* amorphous InGaZnO4 cooled from the melt at 270 K/ps, Ga atom (neighbours O at 1.79, 1.89, 1.94, 2.06 and 2.11 Å; nearest metal Ga at 2.97 Å; 2.51 Å from the defect) at interstitial H (charge +1; as a hydroxyl; nearest metals Ga at 2.5 Å, Ga at 2.6 Å, Ga at 2.7 Å, In at 2.8 Å and Zn at 2.8 Å): HSE06 ΔSCF on r2SCAN geometries (remark: not checked against measurements; a learned potential made the glass; without the cell's charged background, about 0.2 eV higher per unit of positive charge) Ga 2p core-level binding energy shift relative to the Ga average in the defect-free film 0.34 eV
* monoclinic gallia, nearest-neighbor N_O–N_O pair, charge +2, on the O site with 3 Ga at 1.84 to 1.94 Å, atom: Ga with 3 O at 1.81 to 1.84 Å and 1 N at 1.99 Å, 2.0 Å from the defect: r2SCAN ΔSCF (remark: such values missed their lab check, which had only other elements) Ga 2p core-level shift relative to the same site in the perfect crystal 0.75 eV, Ga 2p BE shift referenced to the mean over Ga sites in the pristine host 0.79 eV, Ga 2p initial-state CLS vs. the equivalent site in defect-free bulk 0.97 eV, screening contribution to the Ga 2p binding-energy shift with respect to the corresponding site in the pristine crystal -0.22 eV
* α-gallium mononitride, nearest-neighbor P_N–Vac_N pair, charge +3, atom: Ga with 2 N at 1.85 Å and 1 P at 2.17 Å, 2.2 Å from the defect: PBEsol ΔSCF on r2SCAN geometries (remark: such values missed their lab check, which had only other elements) Ga 2p XPS chemical shift relative to the defect-free host 1.65 eV
* CuAu-I ordered InGaAs2 (P-4m2), nearest-neighbor Vac_As–Vac_In pair, In and Ga in alternate (001) planes (the real alloy is mostly random), charge 0, atom: Ga with 3 As at 2.40 to 2.42 Å, 3.1 Å from the defect: PBEsol ΔSCF on r2SCAN geometries (remark: such values missed their lab check, which had only other elements; one k-point can split like atoms by about 0.3 eV) Ga 2p XPS chemical shift relative to the defect-free host 0.38 eV
* amorphous In-Ga-Zn oxide (In:Ga:Zn = 1:3:2), Ga atom (neighbours O at 1.81, 1.85 and 1.85 Å; H at 1.64 Å; nearest metal Ga at 3.06 Å; 1.64 Å from the defect) at an O vacancy holding two H (charge 0; as two H on metals; the missing O was bonded to 2 Ga and 1 Zn; nearest metals Ga at 1.7 Å, Zn at 2.0 Å, Ga at 2.0 Å, Ga at 3.1 Å and In at 3.4 Å): r2SCAN ΔSCF (remark: not checked against measurements; a learned potential made the glass) Ga 2p core-level binding energy shift relative to the Ga average in the defect-free film 0.00 eV
* a-In–Ga–Zn–O with cation ratio In:Ga:Zn = 1:3:6, Ga atom (neighbours O at 1.83, 1.88 and 1.94 Å; H at 1.57 Å; nearest metal Zn at 3.04 Å; 1.57 Å from the defect) at an O vacancy holding one H (charge -1; as H on metal; the missing O was bonded to 1 Ga and 3 Zn; nearest metals Zn at 1.4 Å, Zn at 1.4 Å, Zn at 1.6 Å, Zn at 3.4 Å and Zn at 3.4 Å): r2SCAN ΔSCF (remark: not checked against measurements; a learned potential made the glass; metals trap two of the electrons, and in HSE06 such forms are almost never as stable as charge +1; without the cell's charged background, about 0.2 eV higher per unit of positive charge) Ga 2p core-level binding energy shift relative to the Ga average in the defect-free film -0.26 eV
* zinc-blende gallium monoarsenide, Li_Ga, charge -2, atom: Ga with 4 As at 2.40 to 2.48 Å, 4.0 Å from the defect: PBEsol ΔSCF on r2SCAN geometries (remark: such values missed their lab check, which had only other elements; one k-point can split like atoms by about 0.3 eV) Ga 2p XPS chemical shift relative to the defect-free host -0.52 eV
* a-In–Ga–Zn–O with cation ratio In:Ga:Zn = 1:1:2, Ga atom (neighbours O at 1.78, 1.87, 1.87 and 1.90 Å; nearest metal Ga at 2.81 Å), melt-quench model no. 1, without defects: r2SCAN ΔSCF (remark: not checked against measurements; a learned potential made the glass) Ga 2p core-level binding energy shift relative to the Ga average in the defect-free film -0.01 eV